Computed values

binary-encounter-Bethe (BEB) theory on G0W0 levels//ωB97X-D3(BJ) run on gaseous RuF3(NH2), name: amidotrifluororuthenium (remark: not checked against measurements; a ground state's spin is unsure) finished: Maxwellian electron-impact ionization rate coefficient at Te = 2 eV = 9.7e-17 m³/s, Maxwellian electron-impact ionization rate coefficient at Te = 3 eV = 1.1e-15 m³/s, Maxwellian electron-impact ionization rate coefficient at Te = 5 eV = 9.3e-15 m³/s, Maxwellian electron-impact ionization rate coefficient at Te = 10 eV = 6e-14 m³/s
binary-encounter-Bethe (BEB) theory on G0W0 levels//ωB97X-D3(BJ) run on gaseous Sc(MeCp)2, name: bis(methylcyclopentadienyl)scandium (remark: not checked against measurements) finished: Maxwellian electron-impact ionization rate coefficient at Te = 2 eV = 3.2e-15 m³/s, Maxwellian electron-impact ionization rate coefficient at Te = 3 eV = 1.5e-14 m³/s, Maxwellian electron-impact ionization rate coefficient at Te = 5 eV = 6.7e-14 m³/s, Maxwellian electron-impact ionization rate coefficient at Te = 10 eV = 2.8e-13 m³/s
binary-encounter-Bethe (BEB) theory on G0W0 levels//ωB97X-D3(BJ) run on gaseous AgCl(CNMe), name: chloro(methyl isocyanide)silver (remark: not checked against measurements) finished: Maxwellian electron-impact ionization rate coefficient at Te = 2 eV = 6.4e-16 m³/s, Maxwellian electron-impact ionization rate coefficient at Te = 3 eV = 4.5e-15 m³/s, Maxwellian electron-impact ionization rate coefficient at Te = 5 eV = 2.5e-14 m³/s, Maxwellian electron-impact ionization rate coefficient at Te = 10 eV = 1.2e-13 m³/s
binary-encounter-Bethe (BEB) theory on G0W0 levels//ωB97X-D3(BJ) run on gaseous Mg(SiH3)2, name: bis(silyl)magnesium (remark: not checked against measurements) finished: Maxwellian electron-impact ionization rate coefficient at Te = 2 eV = 7.8e-16 m³/s, Maxwellian electron-impact ionization rate coefficient at Te = 3 eV = 5.3e-15 m³/s, Maxwellian electron-impact ionization rate coefficient at Te = 5 eV = 2.9e-14 m³/s, Maxwellian electron-impact ionization rate coefficient at Te = 10 eV = 1.3e-13 m³/s
binary-encounter-Bethe (BEB) theory on G0W0 levels//ωB97X-D3(BJ) run on gaseous GeH2(CO), name: carbonyldihydridogermanium (remark: not checked against measurements) finished: Maxwellian electron-impact ionization rate coefficient at Te = 2 eV = 3.9e-16 m³/s, Maxwellian electron-impact ionization rate coefficient at Te = 3 eV = 2.6e-15 m³/s, Maxwellian electron-impact ionization rate coefficient at Te = 5 eV = 1.4e-14 m³/s, Maxwellian electron-impact ionization rate coefficient at Te = 10 eV = 6.2e-14 m³/s
binary-encounter-Bethe (BEB) theory on G0W0 levels//ωB97X-D3(BJ) run on gaseous Ta(SiMe3)Cl4, name: tetrachloro(trimethylsilyl)tantalum (remark: not checked against measurements) finished: Maxwellian electron-impact ionization rate coefficient at Te = 2 eV = 7.1e-16 m³/s, Maxwellian electron-impact ionization rate coefficient at Te = 3 eV = 6.3e-15 m³/s, Maxwellian electron-impact ionization rate coefficient at Te = 5 eV = 4.4e-14 m³/s, Maxwellian electron-impact ionization rate coefficient at Te = 10 eV = 2.3e-13 m³/s
binary-encounter-Bethe (BEB) theory on G0W0 levels//ωB97X-D3(BJ) run on gaseous GeF2Br2, name: dibromodifluorogermane (remark: not checked against measurements) finished: Maxwellian electron-impact ionization rate coefficient at Te = 2 eV = 1.8e-16 m³/s, Maxwellian electron-impact ionization rate coefficient at Te = 3 eV = 1.8e-15 m³/s, Maxwellian electron-impact ionization rate coefficient at Te = 5 eV = 1.4e-14 m³/s, Maxwellian electron-impact ionization rate coefficient at Te = 10 eV = 8e-14 m³/s
binary-encounter-Bethe (BEB) theory on G0W0 levels//ωB97X-D3(BJ) run on gaseous RhH3, name: rhodium trihydride (remark: not checked against measurements) finished: Maxwellian electron-impact ionization rate coefficient at Te = 2 eV = 4e-16 m³/s, Maxwellian electron-impact ionization rate coefficient at Te = 3 eV = 2.8e-15 m³/s, Maxwellian electron-impact ionization rate coefficient at Te = 5 eV = 1.6e-14 m³/s, Maxwellian electron-impact ionization rate coefficient at Te = 10 eV = 7e-14 m³/s
binary-encounter-Bethe (BEB) theory on G0W0 levels//ωB97X-D3(BJ) run on gaseous SiMe2(NHSiMe3), name: dimethyl(trimethylsilylamido)silicon (remark: not checked against measurements) finished: Maxwellian electron-impact ionization rate coefficient at Te = 2 eV = 1e-15 m³/s, Maxwellian electron-impact ionization rate coefficient at Te = 3 eV = 6.6e-15 m³/s, Maxwellian electron-impact ionization rate coefficient at Te = 5 eV = 3.9e-14 m³/s, Maxwellian electron-impact ionization rate coefficient at Te = 10 eV = 1.9e-13 m³/s
binary-encounter-Bethe (BEB) theory on G0W0 levels//ωB97X-D3(BJ) run on gaseous GeMe2(iPr), name: isopropyldimethylgermanium (remark: not checked against measurements) finished: Maxwellian electron-impact ionization rate coefficient at Te = 2 eV = 8.2e-16 m³/s, Maxwellian electron-impact ionization rate coefficient at Te = 3 eV = 5.3e-15 m³/s, Maxwellian electron-impact ionization rate coefficient at Te = 5 eV = 3e-14 m³/s, Maxwellian electron-impact ionization rate coefficient at Te = 10 eV = 1.5e-13 m³/s
binary-encounter-Bethe (BEB) theory on Hartree-Fock orbitals with an ωB97M-V threshold run on gaseous SiMe3(OAc), name: (acetato)trimethylsilane (remark: not checked against measurements) finished: Maxwellian electron-impact ionization rate coefficient at Te = 2 eV = 2.1e-16 m³/s, Maxwellian electron-impact ionization rate coefficient at Te = 3 eV = 2.2e-15 m³/s
binary-encounter-Bethe (BEB) theory on G0W0 levels//ωB97X-D3(BJ) run on gaseous WO2Br2, name: dibromodioxotungsten (remark: not checked against measurements) finished: Maxwellian electron-impact ionization rate coefficient at Te = 2 eV = 2.4e-16 m³/s, Maxwellian electron-impact ionization rate coefficient at Te = 3 eV = 2.4e-15 m³/s, Maxwellian electron-impact ionization rate coefficient at Te = 5 eV = 1.8e-14 m³/s, Maxwellian electron-impact ionization rate coefficient at Te = 10 eV = 9.9e-14 m³/s